Within DFT (r2SCAN), YRhAu2 (space group #119) is found to have a states at the Fermi level of 0.36 per eV per atom.
Within DFT (r2SCAN), Nb2VTe4 (space group #12) is found to have a states at the Fermi level of 0.43 per eV per atom.
Within DFT (r2SCAN), Fe5Ni2Ir (space group #139) is found to have a states at the Fermi level of 0.77 per eV per atom.
Zr5Ir2Bi2 (space group #64) was studied in DFT (r2SCAN), where its states at the Fermi level equals 0.78 per eV per atom.
BaFe2P4 (space group #139) was studied in DFT (r2SCAN), where its states at the Fermi level equals 0.66 per eV per atom.
Sc2Rh3In (space group #164) was studied in DFT (r2SCAN), where its states at the Fermi level equals 0.19 per eV per atom.
Within DFT (r2SCAN), K3Zn2O4 (space group #15) is found to have a states at the Fermi level of 0.55 per eV per atom.
Within DFT (r2SCAN), Mg4Cu2Zn (space group #166) is found to have a states at the Fermi level of 0.28 per eV per atom.